Crystal	Space group	Case	Theory	Remark	Result
zirconium-doped, cation-deficient Al₀.₇₅Sc₀.₂₅N, hexagonal BN-like polymorph with planarity enforced, 6.25% dopant and 2.08% compensating vacancies on cation sites	-	wz (0001) in-plane lattice, ε∥ = -2%, 1 SQS, Al₃₂Sc₁₂Zr₃N₄₈	LDA	not checked against measurements	unit-cell dimension a 3.195 Å; cell parameter c 4.528 Å
RuSi (ruthenium silicide)	Pm3̄m, cubic	rhenium impurity atoms dissolved, chemical-potential range limited by precipitation of the pure elements or by vacancies forming spontaneously, without other compounds as competing phases	optB86b-vdW on r2SCAN geometries	the same calculation in r2SCAN missed its lab check	activation energy for Ru-vacancy-mediated diffusion at equilibrium under Ru-rich conditions, referenced to the most stable site 5.59 eV; activation energy for Ru-vacancy-mediated diffusion at equilibrium under Si-rich conditions, referenced to the most stable site 4.99 eV
gaseous MoF5(NH2)	-	name: amidopentafluoromolybdenum	G0W0@ωB97X-D3(BJ)//ωB97X-D3(BJ)	not checked against measurements	binding energy of occupied level 13, counted from the highest, with levels of like energy grouped 28.1 eV; binding energy of occupied level 14, counted from the highest, with levels of like energy grouped 36.1 eV; binding energy of occupied level 15, counted from the highest, with levels of like energy grouped 37.0 eV
hydroxylated α-cristobalite SiO₂(101) with 4.9 single silanols per nm²	-	reaction O-SiMe2Cl* + O3 → O-SiMeCl(OOOMe)* (oxidant's insertion; following O-H* + SiMe2Cl2 → O-SiMe2Cl* + HCl; the grafted Si is bonded to one O of the surface), in-plane supercell area 1.63 nm²	r2SCAN+rVV10	-	zero-point correction to Ea from the adsorbed state 0.00 eV; ΔZPE of the transition state relative to the separated reactants 0.01 eV; zero-point energy correction to the adsorption energy before reaction 0.01 eV; ΔE_ZPE of the product state, referenced to the separated reactants 0.16 eV